{"formula": "otherwise Cl-terminated Si(001)-(2×1)", "case": "reaction Si2H6(g) → Si2H5* + H* (dissociative adsorption) at the two atoms of one dimer (bare Si and bare Si), slab model with a 2.36 nm² lateral cell", "xc": "rev-vdW-DF2//r2SCAN+rVV10", "remark": "r2SCAN+rVV10 missed its lab check on barriers", "Ea from the adsorbed state [eV]": 0.31, "ΔE‡ measured from the infinitely separated reactants [eV]": -0.38, "barrier for the reverse reaction [eV]": 1.87}